DFT results

Task: estimate the r2SCAN meta-GGA result for LaOBr in P4/nmm.
Answer: high-frequency dielectric constant ε∞ (r2SCAN) 4.30

Q: What does r2SCAN meta-GGA give for Cs3NaO8W2 in P-3m1, trigonal?
A: The high-frequency dielectric constant ε∞ (r2SCAN) is 2.69.

Q: What does r2SCAN meta-GGA give for LiOH in P4/nmm?
A: The high-frequency dielectric constant ε∞ (r2SCAN) is 2.23.

Task: estimate the r2SCAN meta-GGA result for CaIO2Sb in Cmcm, orthorhombic.
Answer: high-frequency dielectric constant ε∞ (r2SCAN) 4.76

Task: estimate the r2SCAN meta-GGA result for dilithium metasilicate in C2221, orthorhombic.
Answer: high-frequency dielectric constant ε∞ (r2SCAN) 2.59

Task: estimate the r2SCAN meta-GGA result for Na5(N3)Cl4 in R-3m.
Answer: high-frequency dielectric constant ε∞ (r2SCAN) 2.36

Q: What does r2SCAN meta-GGA give for BLiO4Si in C2221, orthorhombic?
A: The high-frequency dielectric constant ε∞ (r2SCAN) is 2.60.

Q: What does r2SCAN meta-GGA give for Br3O2Pb2Tl in C2/m, monoclinic?
A: The high-frequency dielectric constant ε∞ (r2SCAN) is 5.42.

Q: What does r2SCAN meta-GGA give for LiNaO4W in P4122, tetragonal?
A: The high-frequency dielectric constant ε∞ (r2SCAN) is 2.93.

Q: What does r2SCAN meta-GGA give for thallium tetrafluoroaluminate in C2/c, monoclinic?
A: The high-frequency dielectric constant ε∞ (r2SCAN) is 2.82.

Task: estimate the r2SCAN meta-GGA result for demicheleite-(Cl) (bismuth sulfide chloride).
Answer: high-frequency dielectric constant ε∞ (r2SCAN) 6.71

Task: estimate the r2SCAN meta-GGA result for K4ZnBeO4 in I222.
Answer: high-frequency dielectric constant ε∞ (r2SCAN) 2.95

Q: What does r2SCAN meta-GGA give for yttrium oxide chloride in R-3m, rhombohedral?
A: The high-frequency dielectric constant ε∞ (r2SCAN) is 3.34.

Q: What does r2SCAN meta-GGA give for zirconium pyroarsenate in P21/c, monoclinic?
A: The high-frequency dielectric constant ε∞ (r2SCAN) is 2.98.

Task: estimate the r2SCAN meta-GGA result for O9P3TlZn in P-6c2, hexagonal.
Answer: high-frequency dielectric constant ε∞ (r2SCAN) 2.84

Task: estimate the r2SCAN meta-GGA result for CaCu2S2 in P-3m1, trigonal.
Answer: high-frequency dielectric constant ε∞ (r2SCAN) 7.40

Task: estimate the r2SCAN meta-GGA result for MgS7W2 in C2, monoclinic.
Answer: high-frequency dielectric constant ε∞ (r2SCAN) 4.85

Task: estimate the r2SCAN meta-GGA result for metaarsenious acid in Iba2, orthorhombic.
Answer: high-frequency dielectric constant ε∞ (r2SCAN) 3.26

Q: What does r2SCAN meta-GGA give for silver metatitanate in C2/m, monoclinic?
A: The high-frequency dielectric constant ε∞ (r2SCAN) is 6.79.

Task: estimate the r2SCAN meta-GGA result for cesium nonachlorodibismuthate in R3m, rhombohedral.
Answer: high-frequency dielectric constant ε∞ (r2SCAN) 3.19

Task: estimate the r2SCAN meta-GGA result for KO2Sc in R-3m, rhombohedral.
Answer: high-frequency dielectric constant ε∞ (r2SCAN) 3.60

Q: What does r2SCAN meta-GGA give for GaMo2O8Rb in P-3m1, trigonal?
A: The high-frequency dielectric constant ε∞ (r2SCAN) is 2.97.

Q: What does r2SCAN meta-GGA give for BiBrCl6 in C2, monoclinic?
A: The high-frequency dielectric constant ε∞ (r2SCAN) is 3.78.

Q: What does r2SCAN meta-GGA give for rubidium germanium tribromide in P21/m, monoclinic?
A: The high-frequency dielectric constant ε∞ (r2SCAN) is 3.40.